At the HSE06 ΔSCF on r²SCAN+rVV10 geometries level, an N atom (bonded to N) of intact adsorbed N2 on bare monoclinic HfO2(001) (coverage 0.95 per nm²) (remark: not checked against measurements; the surface is metastable, as it has a lower form; less sure, as electrons probably drifted into a level that the hole pulls down) shows a N 1s binding energy shift relative to N bonded to N in gas-phase N₂ of -1.53 eV.
At the harmonic transition-state theory on optB88-vdW//rev-vdW-DF2 level, the reaction Ir(MeCp)(chd)* + O* → Ir(cyclo[CH2CHCHCHCHCH])(MeCp)* + OH* on Ir(211) precovered with 7.7 O per nm² (1.82 nm² cell, chd: 1,3-cyclohexadiene) (remark: the same calculation in rev-vdW-DF2 missed its lab check on clean surfaces' barriers; an adsorbate's ring lies on the surface, and has nearly left its metal; an adsorbed state may be short-lived; the barrier may be far too high, as the path may not begin at the reactant's lowest pose; may be too fast, as any rise to the separated fragments isn't counted) shows a log₁₀(k1/s⁻¹), forward step, per site with θ = 1 for each adsorbed reactant, T = 200 °C of -4.7, a log₁₀(k1/s⁻¹), forward step, per site with θ = 1 for each adsorbed reactant, T = 300 °C of -1.9 and a log₁₀(k1/s⁻¹), forward step, per site with θ = 1 for each adsorbed reactant, T = 400 °C of 0.1.
According to r²SCAN+rVV10, tin incorporated on the selenium sublattice in alpha-Bi₂Se₃ (on the 6c site with 3 Bi neighbours at a mean 2.85 Å) (remark: this charge state isn't settled) has a Q_Bader(Sn), q = +4 of 0.87 e, a Q_Bader(Sn), q = +3 of 0.79 e, a Q_Bader(Sn), q = 0 of 0.33 e and a Q_Bader(Sn), q = -1 of 0.22 e.
At the RPBE level, In at a Σ = 5 (001) twist boundary in bcc Mo (one solute atom per 0.99 nm²) (remark: only its sign in r2SCAN was checked against measurements) shows a Rice-Wang change in cleavage work per impurity atom (negative when embrittling), impurity left in place on cleavage of -1.42 eV.
At the LAK on r²SCAN geometries level, an In atom (bonded to 6 O; 3.99 Å from the defect) at an O vacancy holding one H (charge -1; as H on metal; the missing O was bonded to 3 In and 1 Zn; nearest metals In at 2.2 Å, In at 2.2 Å, Zn at 2.3 Å, In at 2.3 Å and In at 3.1 Å) in amorphous In-Zn oxide (In:Zn = 1:2) (remark: such values missed their lab check, which had only other elements; a learned potential made the glass; it may ionize in a larger cell; metals trap two of the electrons, and in HSE06 such forms are almost never as stable as charge +1) shows a ¹¹⁵In nuclear quadrupole coupling constant (C_Q) of -171 MHz.
According to ωB97M-V//ωB97X-D3(BJ), the gas-phase conversion of Ta(CH₃)₃Cl₂ to Ta(CH₃S)(CH₃)₂Cl₂ via protonolysis by CH₃SH with release of CH₄ has an Eckart transmission coefficient for the highest-energy transition state at 100 °C of 2, an Eckart transmission coefficient for the highest-energy transition state at 200 °C of 1.5, an Eckart transmission coefficient for the highest-energy transition state at 300 °C of 1.3 and an Eckart transmission coefficient for the highest-energy transition state at 400 °C of 1.2.
At the CCSD(T)//ωB97X-D3(BJ) level, the gas-phase dissociative ionization e⁻ + Zr(MeCp)Me → ZrMe⁺ + MeCp + 2 e⁻ (remark: not checked against measurements) shows a reaction threshold energy from thermochemistry at 0 K of 10.86 eV.
At the rev-vdW-DF2 level, SiH₃ adsorbed on Si-terminated MnP-type RhSi(011) (axes b < a < c) precovered with 12.6 Si per nm² (1.58 nm² cell) (remark: this method missed its lab check on clean surfaces; the search may have missed a lower arrangement of the layer) shows an E_form using SiH₄ gas and H₂ gas as references of -0.66 eV.
According to TASK on r²SCAN geometries, Te-substituted β-Ga₂O₃ (C2/m, Te on Ga sites, Te/(Te+Ga) = 4.17 at.%, 1.6×10²¹ cm⁻³) (periodic array of neutral dopants, site beside 6 O, at the undoped r2SCAN lattice, site symmetry m, no spin-orbit coupling) (remark: not checked against measurements; another form is close in energy, and other methods may prefer it) has a mean energy of the second-lowest minority-spin Te p level in the conduction band (above the valence band edge) of 6.68 eV, a bottom of the second-lowest minority-spin Te p level in the conduction band (above the valence band edge) of 6.24 eV, a top of the second-lowest minority-spin Te p level in the conduction band (above the valence band edge) of 7.27 eV, a filling of the second-lowest minority-spin Te p level in the conduction band of 0.0 % and a share on Te of the second-lowest minority-spin Te p level in the conduction band of 36 %.
At the HSE06 level, germanium incorporated on the zirconium sublattice next to titanium incorporated on the zirconium sublattice in monoclinic ZrO₂ (charge +1, spin 1/2, about C1 symmetry, nucleus: Ti with 7 O at 1.84 to 2.44 Å, part of the defect, 2.02 Å from the atom with the most spin) (remark: a lower, rearranged state exists) shows a spin density integrated over the atom's Voronoi cell of -0.034 electrons, an atomic s spin population ρs (PAW sphere) of -0.002 electrons, an integrated p spin density inside the atomic PAW sphere of -0.003 electrons and a Nd↑ − Nd↓ in the atom's PAW sphere of -0.030 electrons.
According to HSE06, C on O's site near the interface of amorphous Al2O3 on amorphous In3GaZn2O8 (0.3 Å into the amorphous Al2O3 from interface 1) (remark: one site in one model; one charge is only metastable; includes a wider rearrangement of the stack; this method missed its lab check) has an E(+4/+3) − EV, with EV of amorphous In₃GaZn₂O₈ of 3.90 eV, an E(+4/-2) − EV, with EV of amorphous In₃GaZn₂O₈ of 2.80 eV, an E(+2/+1) − EV, with EV of amorphous In₃GaZn₂O₈ of 3.82 eV and an E(0/-1) − EV, with EV of amorphous In₃GaZn₂O₈ of 3.08 eV.
At the PBEsol on HSE06 geometries level, scandium incorporated on the gallium sublattice next to the nitrogen self-interstitial in Ga1 N1 (charge 0, spin 1/2, about C1 symmetry, nucleus: Sc with 5 N at 2.01 to 2.16 Å, part of the defect, 2.01 Å from the atom with the most spin) (remark: transition-metal guests' couplings missed their lab check) shows an a_iso(⁴⁵Sc) of -9.78 MHz and an axial ⁴⁵Sc HFC parameter b (A∥ = A_iso + 2b) of 3.44 MHz.